First-principles data

formula & system & functional & remark & result \\
\hline
the reaction CHCHCCCH2CHC* → CCHCH2CCCHC* + H* on Ir(111) & - & harmonic transition-state theory on RPBE//rev-vdW-DF2 & - & base-10 logarithm of the forward reaction rate constant in s⁻¹ at 200 °C 5.1; base-10 logarithm of the forward reaction rate constant in s⁻¹ at 300 °C 6.5; base-10 logarithm of the forward reaction rate constant in s⁻¹ at 400 °C 7.6; log10 of the reverse rate coefficient in s⁻¹ per surface site at 300 °C, for unit coverages of the reacting species 8.0 \\
reaction Ru(cyclo[C(C(CH3)2)CHCHC(CH3)CHCH])(chd)* → Ru(chd)* + cyclo[C(C(CH3)2)CHCHC(CH3)CHCH]* on Ru(10-11) & chd: 1,3-cyclohexadiene & harmonic transition-state theory on rev-vdW-DF2 & this method missed its lab check on barriers; close to its periodic image, so may depend on the cell's size & base-10 logarithm of the forward reaction rate constant in s⁻¹ at 200 °C 5.3; base-10 logarithm of the forward reaction rate constant in s⁻¹ at 300 °C 6.8; base-10 logarithm of the forward reaction rate constant in s⁻¹ at 400 °C 7.8; log10 of the reverse rate coefficient in s⁻¹ per surface site at 300 °C, for unit coverages of the reacting species -1.2 \\
the reaction WHBr* → WH* + Br* on W(110) & - & harmonic transition-state theory on rev-vdW-DF2 & this method missed its lab check on barriers & base-10 logarithm of the forward reaction rate constant in s⁻¹ at 200 °C 8.2; base-10 logarithm of the forward reaction rate constant in s⁻¹ at 300 °C 9.0; base-10 logarithm of the forward reaction rate constant in s⁻¹ at 400 °C 9.5; log10 of the reverse rate coefficient in s⁻¹ per surface site at 300 °C, for unit coverages of the reacting species 11.0 \\
SiH3F* → SiH2F* + H* on the Si-terminated tetragonal WSi2(112) surface & - & harmonic transition-state theory on r²SCAN+rVV10//rev-vdW-DF2 & the same calculation in rev-vdW-DF2 missed its lab check on barriers & base-10 logarithm of the forward reaction rate constant in s⁻¹ at 200 °C 9.4; base-10 logarithm of the forward reaction rate constant in s⁻¹ at 300 °C 9.7; base-10 logarithm of the forward reaction rate constant in s⁻¹ at 400 °C 9.9; log10 of the reverse rate coefficient in s⁻¹ per surface site at 300 °C, for unit coverages of the reacting species -0.7; log10 of the reaction probability per incident gas molecule at 300 °C -2.7 \\
the reaction Co(tmeda)Cl2* + AlH(CH3)2* → Co(tmeda)Cl* + AlH(CH3)2Cl* on Al/Co-terminated CoAl(110) & tmeda: tetramethylethylenediamine & harmonic transition-state theory on RPBE//rev-vdW-DF2 & may include the slab's own magnetism; only an estimate, as no saddle converged; further bonds break past the saddle & log10(k_f/s⁻¹) at 200 °C, per site at unit coverages 4.6; log10(k_f/s⁻¹) at 300 °C, per site at unit coverages 5.7; log10(k_f/s⁻¹) at 400 °C, per site at unit coverages 6.4 \\
the reaction Al(N(CH3)2)2* → Al(N(CH3)2)* + N(CH3)2* on Al-terminated RuAl(100) & - & harmonic transition-state theory on optB88-vdW//rev-vdW-DF2 & the same calculation in rev-vdW-DF2 missed its lab check on barriers & base-10 logarithm of the forward reaction rate constant in s⁻¹ at 200 °C 3.8; base-10 logarithm of the forward reaction rate constant in s⁻¹ at 300 °C 5.5; base-10 logarithm of the forward reaction rate constant in s⁻¹ at 400 °C 6.6; log10 of the reverse rate coefficient in s⁻¹ per surface site at 300 °C, for unit coverages of the reacting species 9.3 \\
surface-mediated loss of the CH3NC(CH3)NCH2 ligand, Ni(CH3NC(CH3)NCH2)* → Ni* + CH3NC(CH3)NCH2*, on Al/Ni-terminated NiAl(110) & - & harmonic transition-state theory on RPBE//rev-vdW-DF2 & - & base-10 logarithm of the forward reaction rate constant in s⁻¹ at 200 °C 3.8; base-10 logarithm of the forward reaction rate constant in s⁻¹ at 300 °C 5.4; base-10 logarithm of the forward reaction rate constant in s⁻¹ at 400 °C 6.5; log10 of the reverse rate coefficient in s⁻¹ per surface site at 300 °C, for unit coverages of the reacting species 8.1 \\
reaction MoH2(Cp)* → MoH2* + (Cp)* on Si-terminated tetragonal MoSi2(112) & - & harmonic transition-state theory on rev-vdW-DF2 & this method missed its lab check on barriers; a much lower path may exist; the saddle is mainly another motion than the bond's breaking & base-10 logarithm of the forward reaction rate constant in s⁻¹ at 200 °C -3.9; base-10 logarithm of the forward reaction rate constant in s⁻¹ at 300 °C -0.7; base-10 logarithm of the forward reaction rate constant in s⁻¹ at 400 °C 1.5 \\
dissociation of SiI3N(C(CH3)(NCH3))(CH3)* into Me-amd* and SiI3* on Ni/Si-terminated NiSi(111) & Me-amd: N,N'-dimethylacetamidinate & harmonic transition-state theory on rev-vdW-DF2 & this method missed its lab check on barriers; a lower, chelated state may have been missed; a lower path, on which other bonds change too, may exist; only an estimate, as no saddle converged & base-10 logarithm of the forward reaction rate constant in s⁻¹ at 200 °C 4.8; base-10 logarithm of the forward reaction rate constant in s⁻¹ at 300 °C 6.2; base-10 logarithm of the forward reaction rate constant in s⁻¹ at 400 °C 7.1 \\
*BHCl2 → *BCl2 + *H over Cu(111) & - & harmonic transition-state theory on rev-vdW-DF2 & this method missed its lab check on barriers & base-10 logarithm of the forward reaction rate constant in s⁻¹ at 200 °C 8.4; base-10 logarithm of the forward reaction rate constant in s⁻¹ at 300 °C 9.4; base-10 logarithm of the forward reaction rate constant in s⁻¹ at 400 °C 10.0; log10 of the reverse rate coefficient in s⁻¹ per surface site at 300 °C, for unit coverages of the reacting species 10.7; log10 of the reaction probability per incident gas molecule at 300 °C -1.5 \\
elementary step Nb(CH3O)5* + * → Nb(CH3O)4* + CH3O* on Si-terminated NbSi2(10-12) & - & harmonic transition-state theory on rev-vdW-DF2 & this method missed its lab check on barriers; the saddle has no imaginary mode on a rigid slab & base-10 logarithm of the forward reaction rate constant in s⁻¹ at 200 °C 12.1; base-10 logarithm of the forward reaction rate constant in s⁻¹ at 300 °C 12.3; base-10 logarithm of the forward reaction rate constant in s⁻¹ at 400 °C 12.4; log10 of the reverse rate coefficient in s⁻¹ per surface site at 300 °C, for unit coverages of the reacting species 7.2; log10 of the reaction probability per incident gas molecule at 300 °C 0.0 \\
the reaction CH2NH* → CHNH* + H* on Al/Sc-terminated Al3Sc(111) & - & harmonic transition-state theory on rev-vdW-DF2 & this method missed its lab check on barriers & base-10 logarithm of the forward reaction rate constant in s⁻¹ at 200 °C 7.2; base-10 logarithm of the forward reaction rate constant in s⁻¹ at 300 °C 8.2; base-10 logarithm of the forward reaction rate constant in s⁻¹ at 400 °C 8.9; log10 of the reverse rate coefficient in s⁻¹ per surface site at 300 °C, for unit coverages of the reacting species 8.4; log10 of the reaction probability per incident gas molecule at 300 °C 0.0 \\
loss of one H atom from adsorbed N2H4 to the Mo(110) surface, leaving NH2NH* and H*, at a (CH3)3CN precoverage of 1.7 per nm² & A = 1.75 nm² & harmonic transition-state theory on r²SCAN+rVV10//rev-vdW-DF2 & the same calculation in rev-vdW-DF2 missed its lab check on clean surfaces' barriers & base-10 logarithm of the forward reaction rate constant in s⁻¹ at 200 °C 8.8; base-10 logarithm of the forward reaction rate constant in s⁻¹ at 300 °C 9.5; base-10 logarithm of the forward reaction rate constant in s⁻¹ at 400 °C 10.0; log10 of the reverse rate coefficient in s⁻¹ per surface site at 300 °C, for unit coverages of the reacting species -3.8 \\
the reaction NH3* + O* → NH2* + OH* on N-terminated ε-TaN(10-11) & - & harmonic transition-state theory on RPBE//rev-vdW-DF2 & - & log10(k_f/s⁻¹) at 200 °C, per site at unit coverages 3.0; log10(k_f/s⁻¹) at 300 °C, per site at unit coverages 4.6; log10(k_f/s⁻¹) at 400 °C, per site at unit coverages 5.7; log10 of the reverse rate coefficient in s⁻¹ per surface site at 300 °C, for unit coverages of the reacting species 5.6 \\
reaction Rh(acac)3* → Rh(CH3C(O)CHC(CH2)O)(acac)2* + H* on Rh(111) precovered with 5.7 CO per nm² & 1.57 nm² cell, acac: acetylacetonate & harmonic transition-state theory on optB88-vdW//rev-vdW-DF2 & the same calculation in rev-vdW-DF2 missed its lab check on clean surfaces' barriers; may be too fast, as any rise to the separated fragments isn't counted & base-10 logarithm of the forward reaction rate constant in s⁻¹ at 200 °C 9.2; base-10 logarithm of the forward reaction rate constant in s⁻¹ at 300 °C 9.8; base-10 logarithm of the forward reaction rate constant in s⁻¹ at 400 °C 10.3 \\
reaction Ti(CH3CH(CH3)O)4* → Ti(CH3CH(CH3)O)3(CH3C(CH3)O)* + H* on Al-terminated Al3Ti(110) & - & harmonic transition-state theory on rev-vdW-DF2 & this method missed its lab check on barriers & base-10 logarithm of the forward reaction rate constant in s⁻¹ at 200 °C -2.7; base-10 logarithm of the forward reaction rate constant in s⁻¹ at 300 °C 0.1; base-10 logarithm of the forward reaction rate constant in s⁻¹ at 400 °C 2.1; log10 of the reaction probability per incident gas molecule at 300 °C 0.0 \\
Hf(NH2)(ads) → Hf(NH)(ads) + H(ads) on HfN(100) with mixed Hf/N termination & - & harmonic transition-state theory on optB88-vdW//rev-vdW-DF2 & the same calculation in rev-vdW-DF2 missed its lab check on barriers; the program warned about an electronic state; the barrier may be too low, as DFT didn't follow the whole path & base-10 logarithm of the forward reaction rate constant in s⁻¹ at 200 °C 5.7; base-10 logarithm of the forward reaction rate constant in s⁻¹ at 300 °C 7.0; base-10 logarithm of the forward reaction rate constant in s⁻¹ at 400 °C 7.9; log10 of the reverse rate coefficient in s⁻¹ per surface site at 300 °C, for unit coverages of the reacting species -0.3 \\
H-loss step SiH3CH3* → SiH2CH3* + H* on the ScSi(010) slab (Sc/Si-terminated, bulk cell edges c < a < b) & - & harmonic transition-state theory on rev-vdW-DF2 & this method missed its lab check on barriers & base-10 logarithm of the forward reaction rate constant in s⁻¹ at 200 °C 11.5; base-10 logarithm of the forward reaction rate constant in s⁻¹ at 300 °C 11.8; base-10 logarithm of the forward reaction rate constant in s⁻¹ at 400 °C 11.9; log10 of the reaction probability per incident gas molecule at 300 °C 0.0 \\
SiH3OC(CH3)(CHC(CH3)(O))_ad → SiH2OC(CH3)(CHC(CH3)(O))_ad + H_ad on RuSi(110) (CsCl prototype, Ru/Si termination) & - & harmonic transition-state theory on rev-vdW-DF2 & this method missed its lab check on barriers; a lower, chelated state may have been missed; it probably has a faster way to split & base-10 logarithm of the forward reaction rate constant in s⁻¹ at 200 °C 11.1; base-10 logarithm of the forward reaction rate constant in s⁻¹ at 300 °C 11.6; base-10 logarithm of the forward reaction rate constant in s⁻¹ at 400 °C 11.9 \\
Ti(NH2)Cl3* fragmentation step giving TiCl3* + NH2* on a TiN(100) slab with an N/Ti mixed termination & - & harmonic transition-state theory on optB88-vdW//rev-vdW-DF2 & the same calculation in rev-vdW-DF2 missed its lab check on barriers & base-10 logarithm of the forward reaction rate constant in s⁻¹ at 200 °C -4.5; base-10 logarithm of the forward reaction rate constant in s⁻¹ at 300 °C -1.3; base-10 logarithm of the forward reaction rate constant in s⁻¹ at 400 °C 1.0; log10 of the reverse rate coefficient in s⁻¹ per surface site at 300 °C, for unit coverages of the reacting species 11.0 \\
the reaction CH3N(CH2)CH2CH(CH3)O* → CH3CH(O)CH2N(CH2)CH2* + H* on Ni-terminated δ-Ni2Si(100) (axes b < a < c) & - & harmonic transition-state theory on RPBE//rev-vdW-DF2 & - & base-10 logarithm of the forward reaction rate constant in s⁻¹ at 200 °C 6.8; base-10 logarithm of the forward reaction rate constant in s⁻¹ at 300 °C 7.9; base-10 logarithm of the forward reaction rate constant in s⁻¹ at 400 °C 8.7; log10 of the reverse rate coefficient in s⁻¹ per surface site at 300 °C, for unit coverages of the reacting species 7.9 \\
CHOH dissociation into CH and OH on the Si-terminated (011) surface of IrSi (lattice axes b < a < c) & - & harmonic transition-state theory on rev-vdW-DF2 & this method missed its lab check on barriers & base-10 logarithm of the forward reaction rate constant in s⁻¹ at 200 °C 12.0; base-10 logarithm of the forward reaction rate constant in s⁻¹ at 300 °C 12.1; base-10 logarithm of the forward reaction rate constant in s⁻¹ at 400 °C 12.2; log10 of the reverse rate coefficient in s⁻¹ per surface site at 300 °C, for unit coverages of the reacting species 4.8 \\
reaction TiCpCl3* → Ti(cyclo[CCHCHCHCH])Cl3* + H* on Si-terminated C54-TiSi2(111) precovered with 7.3 CH3 per nm² & A = 1.36 nm² & harmonic transition-state theory on r²SCAN+rVV10//rev-vdW-DF2 & the same calculation in rev-vdW-DF2 missed its lab check on clean surfaces' barriers; the surface itself rearranges; the layer rearranges into a lower form than its reference; counts from the reactant's rearranged layer; the top may be too high, as its layer is in a higher form than the reactant's; may include a further rebuilding of the surface; may be too fast, as any rise to the separated fragments isn't counted & base-10 logarithm of the forward reaction rate constant in s⁻¹ at 200 °C -12.0; base-10 logarithm of the forward reaction rate constant in s⁻¹ at 300 °C -7.8; base-10 logarithm of the forward reaction rate constant in s⁻¹ at 400 °C -4.8 \\
loss of F from Al(CH3CH(CH2)CH3)3F* to form Al(CH3CH(CH2)CH3)3* + F* on the RhAl(110) facet with a mixed aluminum–rhodium top layer & - & harmonic transition-state theory on r²SCAN+rVV10//rev-vdW-DF2 & the same calculation in rev-vdW-DF2 missed its lab check on barriers & base-10 logarithm of the forward reaction rate constant in s⁻¹ at 200 °C 0.7; base-10 logarithm of the forward reaction rate constant in s⁻¹ at 300 °C 2.7; base-10 logarithm of the forward reaction rate constant in s⁻¹ at 400 °C 4.2; log10 of the reverse rate coefficient in s⁻¹ per surface site at 300 °C, for unit coverages of the reacting species 7.0 \\
elementary step SiClCH2CHCH2* + * → CH2CHCH2* + SiCl* on Si-terminated CoSi2(111) & - & harmonic transition-state theory on optB88-vdW//rev-vdW-DF2 & the same calculation in rev-vdW-DF2 missed its lab check on barriers & base-10 logarithm of the forward reaction rate constant in s⁻¹ at 200 °C 2.5; base-10 logarithm of the forward reaction rate constant in s⁻¹ at 300 °C 4.5; base-10 logarithm of the forward reaction rate constant in s⁻¹ at 400 °C 6.0; log10 of the reverse rate coefficient in s⁻¹ per surface site at 300 °C, for unit coverages of the reacting species 6.3 \\
CH3NCH2CHN(CH2)CH3(ads) → CH3N(CH2)CHCHNCH3(ads) + H(ads) on CoSi(100) with mixed Co/Si termination & - & harmonic transition-state theory on rev-vdW-DF2 & this method missed its lab check on barriers & base-10 logarithm of the forward reaction rate constant in s⁻¹ at 200 °C 4.1; base-10 logarithm of the forward reaction rate constant in s⁻¹ at 300 °C 5.7; base-10 logarithm of the forward reaction rate constant in s⁻¹ at 400 °C 6.9; log10 of the reverse rate coefficient in s⁻¹ per surface site at 300 °C, for unit coverages of the reacting species 3.8 \\
reaction OH* → H* + O* on Mo/N-terminated β-Mo2N(001) & - & harmonic transition-state theory on RPBE//rev-vdW-DF2 & - & base-10 logarithm of the forward reaction rate constant in s⁻¹ at 200 °C 5.9; base-10 logarithm of the forward reaction rate constant in s⁻¹ at 300 °C 7.2; base-10 logarithm of the forward reaction rate constant in s⁻¹ at 400 °C 8.1; log10 of the reverse rate coefficient in s⁻¹ per surface site at 300 °C, for unit coverages of the reacting species 3.8 \\
reaction TiCpCl2* + AlH(CH3)2Cl* → Ti(CH3)CpCl2* + AlH(CH3)Cl* on Al-terminated γ-TiAl(110) & - & harmonic transition-state theory on RPBE//rev-vdW-DF2 & may include the slab's own magnetism; a bond is so stretched that an adsorbate may be little more than its pieces; the barrier may be far too high, as the path may not begin at the reactant's lowest pose; only an estimate, as no saddle converged; further bonds break past the saddle & log10(k_f/s⁻¹) at 200 °C, per site at unit coverages -6.0; log10(k_f/s⁻¹) at 300 °C, per site at unit coverages -2.9; log10(k_f/s⁻¹) at 400 °C, per site at unit coverages -0.7 \\
the reaction Cu(hfac)(vtms)* → Cu(hfac)* + vtms* on Al-terminated θ-CuAl2(001) & hfac: hexafluoroacetylacetonate, vtms: vinyltrimethylsilane, SiC5H12 & harmonic transition-state theory on RPBE//rev-vdW-DF2 & it probably has a faster way to split; only an estimate, as no saddle converged & base-10 logarithm of the forward reaction rate constant in s⁻¹ at 200 °C 4.0; base-10 logarithm of the forward reaction rate constant in s⁻¹ at 300 °C 5.8; base-10 logarithm of the forward reaction rate constant in s⁻¹ at 400 °C 7.0; log10 of the reverse rate coefficient in s⁻¹ per surface site at 300 °C, for unit coverages of the reacting species -1.5; log10 of the reaction probability per incident gas molecule at 300 °C -3.0 \\